{"compound": "Cu₃SiO₄", "space_group": "I-42m", "method": "r2SCAN+U", "gain of a spin spiral over the lowest collinear order [meV per magnetic atom]": 0.2}
{"compound": "InSnSiSb", "space_group": "P3", "method": "r2SCAN+rVV10", "theoretical band gap [eV]": 0.00}
{"compound": "CoSbPO₆", "space_group": "P312", "method": "r2SCAN+U+rVV10", "density [g/cm³]": 5.64, "energy above competing phases [meV/atom]": 198}
{"compound": "Na₂Cd₂ZrO₅", "space_group": "P-1", "method": "HSE", "theoretical least direct gap [eV]": 3.40, "density [g/cm³]": 5.76, "energy above competing phases [meV/atom]": 27}
{"compound": "FeSc2Te4", "space_group": "C2/m", "method": "r2SCAN+rVV10", "density [g/cm³]": 5.82, "cohesive energy [eV/atom]": 4.36, "states at Fermi level [per eV per atom]": 0.01}
{"compound": "Er2RhSi2", "space_group": "C2/m", "system": "(20-1) surface", "method": "r²SCAN", "surface energy [J/m2]": 1.21}
{"compound": "MgW₂CoP₄", "space_group": "P-6m2", "method": "r2SCAN+rVV10", "volume [Å³/atom]": 14.5}
{"compound": "Mn3AlB4", "space_group": "Pmmm", "method": "r²SCAN", "volume [Å³/atom]": 8.9}